First-principles data

compound	system	method	remark	Hf 4f7/2 core ionization energy (relative to the vacuum level of the surface with no adsorbate, calibrated using one experimental peak) [eV]
hydroxylated (0001) surface of α-Al₂O₃ with a bridging OH density of 15.3 nm⁻²	Hf atom (in ClHf; bonded to Cl, and to 3 O of the surface) of the adsorbed product of the step O-H* + (O)2HfCl2* → (O)3HfCl* + HCl (earlier: HfCl4 binds at O-H and loses Cl as HCl, then the grafted group loses Cl as HCl to another O-H), surface concentration Γ = 0.73 nm⁻²	r2SCAN ΔSCF on r2SCAN+rVV10 geometries	its lab check passed, but had no case like this; its calibration, in a metal, may not carry over; the product may have lower forms; less sure for a transition metal in a compound	20.18